DFT results

GaN (wurtzite), La content 8.33% of cation sites, (0001) layer biaxially strained by +3%, one Ga44La4N48 quasirandom cell, no configurational averaging by r²SCAN (remark: not checked against measurements) -> static permittivity perpendicular to c (at fixed strain) 12.44, static permittivity along c (at fixed strain) 12.89
CuAl2 (I4/mcm), Ga atom occupying a Cu lattice site by PBEsol on r²SCAN geometries (remark: not checked against measurements) -> solution energy (against bulk Ga and bulk Cu) 0.69 eV
aminated (001)-oriented monoclinic HfO2 with surface densities of 3.8 nm⁻² for bridging NH2 and 3.8 nm⁻² for bridging OH, Cl atom (in ClMoO2; bonded to Mo; accepting an H bond from N) of the adsorbed product of the step N-H* + MoO2Cl2 → N-MoO2Cl* + HCl, adsorbed at a surface density of 0.95 × 10¹⁴ per cm² by HSE06 ΔSCF on r²SCAN+rVV10 geometries (remark: its lab check passed, but had no case like this; the surface is metastable, as it has a lower form; the product may have lower forms) -> core-level Cl 2p3/2 binding energy (from the vacuum level of the adsorbate-free surface, calibrated to one measured line) 202.99 eV
Si(110):H with one Si–H bond per top-layer atom, PCl3 adsorbed, surface cell area 1.25 nm² by transition-state theory on optB88-vdW//r²SCAN+rVV10 (remark: not checked against measurements) -> log10 of the rate constant of molecular desorption in s⁻¹ (150 °C) 12.3, log10 of the rate constant of molecular desorption in s⁻¹ (250 °C) 13.0
a-InGaZnO4 obtained at a quenching rate of 3 K ps⁻¹, O atom (bonded to 1 In and 2 Ga at 1.86 to 2.11 Å), no defects, quench #3 by LAK on r²SCAN geometries (remark: such values missed their lab check; a learned potential made the glass) -> quadrupole coupling C_Q of ¹⁷O 4.48 MHz
surface reaction OH(ads) → H(ads) + O(ads) on Mo(111) by harmonic transition-state theory on RPBE//rev-vdW-DF2 -> log10 of the forward rate constant in s⁻¹ (200 °C) 4.2, log10 of the forward rate constant in s⁻¹ (300 °C) 5.7, log10 of the forward rate constant in s⁻¹ (400 °C) 6.8, log10 of the backward rate constant in s⁻¹ (300 °C, per site at unit coverages) 1.5
silanol-terminated SiO2(101) in the α-cristobalite structure, α_OH = 4.9 OH/nm² (single silanols only), reaction O-Hf(NEtMe)(OH)2* + H2O → O-Hf(OH)3* + HNEtMe (co-reactant's ligand exchange; following O-H* + Hf(NEtMe)4 → O-Hf(NEtMe)3* + HNEtMe and then O-Hf(NEtMe)3* + H2O → O-Hf(NEtMe)2(OH)* + HNEtMe and then O-Hf(NEtMe)2(OH)* + H2O → O-Hf(NEtMe)(OH)2* + HNEtMe; the grafted Hf is bonded to one O and one OH of the surface), 1.63 nm² supercell by transition-state theory on rev-vdW-DF2//r²SCAN+rVV10 (remark: r2SCAN+rVV10 missed its lab check on barriers) -> log10 of the rate constant of crossing the barrier in s⁻¹ (from the adsorbed state, 100 °C) 11.6, log10 of the rate constant of crossing the barrier in s⁻¹ (from the adsorbed state, 200 °C) 11.7, log10 of the rate constant of crossing the barrier in s⁻¹ (from the adsorbed state, 300 °C) 11.8, log10 of the rate constant of crossing the barrier in s⁻¹ (from the adsorbed state, 400 °C) 11.8
Mo3Si (Pm-3n), H migration by the interstitial mechanism, at the highest saddle for diffusion in three dimensions, H next to 1 Si and 2 Mo by r²SCAN (remark: rough, from a coarse k-mesh) -> relaxation volume 3.1 Å³
clean W(110) surface, reaction Ru(tmm)(CO)3 → C7H5O3Ru* + H* (by C-H scission; Ru(tmm)(CO)3 = tricarbonyl(trimethylenemethane)ruthenium), 1.13 nm² supercell, gas pressure 10 Pa by transition-state theory on rev-vdW-DF2//r²SCAN+rVV10 (remark: this method missed its lab check on sticking probabilities; the adsorbed molecule has a nearly broken bond) -> log10 of the net rate per site in s⁻¹, ignoring competing reactions (150 °C) 4.2, log10 of the net rate per site in s⁻¹, ignoring competing reactions (250 °C) 4.2, log10 of the net rate per site in s⁻¹, ignoring competing reactions (350 °C) 4.1, log10 of the net rate per site in s⁻¹, ignoring competing reactions (450 °C) 4.1
the gas-phase reaction Ru(dmpd)2 → Ru(CH3C(CH2)CHC(CH2)CH2) + Hdmpd, Hdmpd: 2,4-dimethyl-1,3-pentadiene, dmpd: 2,4-dimethylpentadienyl by transition-state theory on r²SCAN-D4//PBE0-D3(BJ) with Lindemann falloff (remark: the same calculation in ωB97M-V missed its lab check on main-group rates; the saddle lies below the separated products) -> log10 of an upper bound on the rate constant in s⁻¹ (300 °C, in 100 Pa of N2) -14.3
amorphous Ga-Zn mixed oxide with a molar Ga-to-Zn ratio of 2:1, O atom (neighbours Ga at 1.83 Å (which has 4 O), Ga at 1.84 Å (3 O), Zn at 2.07 Å (5 O); 3.01 Å from the defect) at an O vacancy (charge +1; the missing O was bonded to 3 Ga; nearest metals Ga at 1.8 Å, Ga at 1.8 Å, Ga at 2.6 Å, Ga at 3.5 Å and Ga at 3.5 Å) by r²SCAN (remark: a learned potential made the glass; this form is never the stable one in HSE06) -> net s spin on the atom (in its PAW sphere) 0.006 electrons, net p spin on the atom (in its PAW sphere) 0.054 electrons
substitutional defect Bi_W in an unsupported 2H-WS2 sheet one monolayer thick by rev-vdW-DF2 (remark: not checked against measurements) -> formation energy when neutral (from solid Bi and bcc W) 6.22 eV
diamond-cubic Ge, substitutional C dopant, lowest-energy configuration for each charge state by HSE -> change in formation energy at a hydrostatic volume change of -1.5% (charge 0) -196 meV, change in formation energy at a hydrostatic volume change of +1.5% (charge 0) 187 meV, change in formation energy at -2% biaxial strain in the (001) plane (charge 0) -349 meV, change in formation energy at +2% biaxial strain in the (001) plane (charge 0) 317 meV, change in formation energy at -1% strain under uniaxial stress along [110] (charge 0) -83 meV, change in formation energy at +1% strain under uniaxial stress along [110] (charge 0) 80 meV
NH2/NH-terminated a-Si3N4 (4.3 NH2 nm⁻², 4.3 NH nm⁻²), Br atom (bonded to Si of the surface; accepting an H bond from N) of reacted HfBr4 (split into Br3Hf (on N) and Br (on Si)), adsorbed at a surface density of 0.86 × 10¹⁴ per cm² by HSE06 ΔSCF on r²SCAN+rVV10 geometries (remark: not checked against measurements; one small patch, and a learned potential made the glass; the surface is metastable, as it has a lower form; other products may be lower) -> core-level Br 3d5/2 binding-energy shift (relative to Br bonded to Hf in gaseous HfBr4) -2.81 eV
bare Cu(111), (cyclopentadienyl)tris(dimethylamido)hafnium adsorbed on a full inhibitor layer of methanethiol (bound by MeSH → CH3S* + ½ H2; 6.1 per nm²), 1.48 nm² cell by transition-state theory on rev-vdW-DF2//r²SCAN+rVV10 (remark: not checked against measurements; with estimated vibrations) -> log10 of the rate constant of molecular desorption in s⁻¹ (150 °C) 12.9
F-43m SiGe host with antimony incorporated at 1.56% of the germanium lattice positions (3.7×10²⁰ cm⁻³), non-SOC calculation, ordered alloy host at its undoped r2SCAN lattice constants, periodic neutral impurity array by LAK on r²SCAN geometries (remark: not checked against measurements) -> band velocity relative to the undoped band's (corrected for the array's band folding, at the Fermi surface) 1, spectral weight kept by the unfolded band (at the Fermi surface) 96 %, share of the band on Sb (at the Fermi surface) 3.6 %, share of the band on the replaced atom before doping (at the Fermi surface) 0.8 %